Simulation summary

Compound & Space group & System & Functional & Calculated band gap [eV] \\
\hline
ordered Pb$_{2}$HgSe$_{2}$Te$_{0.5}$S$_{0.5}$ & Cm & fixed Cd$_{4}$Hg$_{2}$Se$_{4}$TeS cell & HSE06 & 0.63 \\